compound  symmetry  system  method  remark  isotropic ⁶⁹Ga hyperfine coupling a [MHz]  axial ⁶⁹Ga hyperfine coupling b (A∥ = a + 2b) [MHz]
wurtzite GaN  P6₃mc  vacancy-Zn pair (V_Ga–Zn_Ga), charge -1, spin 3/2, about C1 symmetry, nucleus: Ga with 4 N at 1.93 to 1.95 Å, 3.86 Å from the atom with the most spin  r²SCAN on HSE06 geometries  the isotropic part lacks core polarization; in a test radical the isotropic part was over 25% off the all-electron value  -33.3  -0.35